Computed values

Compound; Functional; Remark; Result
P4/mbm Nb3Si2(110) on Fm-3m BaSe(100); r2SCAN+rVV10 with HSE06 band edges; this method failed a lab check: a barrier's change between two metals on one substrate; "n-type SBH 0.158 eV; p-type SBH 2.51 eV"
Mo2N(100) on a cubic ZnS(110) substrate; r2SCAN+rVV10 with HSE06 band edges; this method failed a lab check: a barrier's change between two metals on one substrate; "n-type SBH 1.16 eV; p-type SBH 2.24 eV"
In(110) on a LaBr3(10-10) substrate; r2SCAN+rVV10 with HSE06 band edges; this method failed a lab check: a barrier's change between two metals on one substrate; "n-type SBH 0.928 eV; p-type SBH 3.48 eV"
Pt–SiGe(001) interface; r2SCAN with HSE06 band edges; -; "n-type SBH 0.934 eV; p-type SBH 0.100 eV"
hexagonal NbN(10-10) on an AgBr(100) substrate; r2SCAN+rVV10 with HSE06 band edges; this method failed a lab check: a barrier's change between two metals on one substrate; "n-type SBH 1.36 eV; p-type SBH 0.584 eV"
P63/mmc Hf(10-10) on P63mc AlN(10-10); r2SCAN+rVV10 with HSE06 band edges; this method failed a lab check: a barrier's change between two metals on one substrate; "n-type SBH 2.65 eV; p-type SBH 3.00 eV"
P-3m1 NiTe2(0001) on F-43m ZnS(111)A; r2SCAN+rVV10 with HSE06 band edges; this method failed a lab check: a barrier's change between two metals on one substrate; "n-type SBH 2.50 eV; p-type SBH 0.903 eV"
P63/mmc Nb4AlC3(0001) on Pnma Zr3N4(100); r2SCAN+rVV10 with HSE06 band edges; this method failed a lab check: a barrier's change between two metals on one substrate; "n-type SBH 0.112 eV; p-type SBH 1.84 eV"
Pbcn Mo2C(111) on P21/c HfO2(111); r2SCAN+rVV10 with HSE06 band edges; this method failed a lab check: a barrier's change between two metals on one substrate; "n-type SBH 1.45 eV; p-type SBH 4.22 eV"
ScS(100) on a MgS(100) substrate; r2SCAN+rVV10 with HSE06 band edges; this method failed a lab check: a barrier's change between two metals on one substrate; "n-type SBH 0.488 eV; p-type SBH 3.35 eV"
TeO2(101) covered by Cu3Au(111); r2SCAN+rVV10 with HSE06 band edges; -; n-type SBH 1.52 eV
Cmcm FeAl6(001) on Pmn21 AgCu2PS4(010); r2SCAN+rVV10 with HSE06 band edges; this method failed a lab check: a barrier's change between two metals on one substrate; "n-type SBH 1.90 eV; p-type SBH 0.595 eV"
Cr5B3(101) on a ZnSnP2(100) substrate; r2SCAN+rVV10 with HSE06 band edges; this method failed a lab check: a barrier's change between two metals on one substrate; "n-type SBH 0.980 eV; p-type SBH 0.737 eV"
Hf3Si2–ZnTe(110) interface; r2SCAN with HSE06 band edges; "this method failed a lab check: a barrier's change between two contacts on one III–V crystal; this method failed a lab check: a barrier's change between two nitrides or other such compounds on Si or Ge"; "n-type SBH 0.903 eV; p-type SBH 1.06 eV"
La2BiO2(103) on a CdCN2(11-20) substrate; r2SCAN+rVV10 with HSE06 band edges; this method failed a lab check: a barrier's change between two metals on one substrate; "n-type SBH 1.58 eV; p-type SBH 2.02 eV"
IrO2(110) on a MgF2(110) substrate; r2SCAN+rVV10 with HSE06 band edges; this method failed a lab check: a barrier's change between two metals on one substrate; "n-type SBH 4.22 eV; p-type SBH 5.41 eV"
Zr(0001) on an AlSb(111)B substrate, fit 2; r2SCAN+rVV10 with HSE06 band edges; this method failed a lab check: a barrier's change between two metals on one substrate; "n-type SBH 1.20 eV; p-type SBH 0.356 eV"
P21/c Pd7Se2(001) on P63mc ZnO(11-20); r2SCAN+rVV10 with HSE06 band edges; this method failed a lab check: a barrier's change between two metals on one substrate; "n-type SBH 0.601 eV; p-type SBH 1.92 eV"
Ti2AlN(0001) on an AlN(10-10) substrate; r2SCAN+rVV10 with HSE06 band edges; this method failed a lab check: a barrier's change between two metals on one substrate; "n-type SBH 2.59 eV; p-type SBH 3.05 eV"
CuAl(001) on a cubic CuI(110) substrate; r2SCAN+rVV10 with HSE06 band edges; this method failed a lab check: a barrier's change between two metals on one substrate; "n-type SBH 1.97 eV; p-type SBH 0.588 eV"
Tm(0001) on a SrS(100) substrate; r2SCAN+rVV10 with HSE06 band edges; "this method failed a lab check: a barrier's change between two metals on one substrate; 4f levels left out"; "n-type SBH 0.356 eV; p-type SBH 3.06 eV"
Fm-3m Au(111) on Fd-3m Mg2GeO4(111); r2SCAN+rVV10 with HSE06 band edges; this method failed a lab check: a barrier's change between two metals on one substrate; "n-type SBH 0.905 eV; p-type SBH 4.34 eV"
Co2FeAl(100) on a SrWO4(001) substrate; r2SCAN+rVV10 with HSE06 band edges; this method failed a lab check: a barrier's change between two metals on one substrate; "n-type SBH 1.06 eV; p-type SBH 4.89 eV"
Im-3m K(110) on C2/m Y2Si2O7(110); r2SCAN+rVV10 with HSE06 band edges; this method failed a lab check: a barrier's change between two metals on one substrate; "n-type SBH 1.09 eV; p-type SBH 5.52 eV"